## Ge–O bond-breaking reaction Ge(OH)F2-OSiH3 + F⁻ in water (SiGe oxide cluster model), 1 M etchant, 3 more waters treated explicitly, associative channel
ωB97M-V/SMD//B3LYP-D4 results
remark: this method missed its lab check; the change with temperature is unreliable
activation free energy at 80 °C (largest rise from the reactants or any earlier minimum): 32.5 kJ/mol
log10(k_Eyring/s⁻¹) per bond at 80 °C with 1 mol/L etchant: 8.1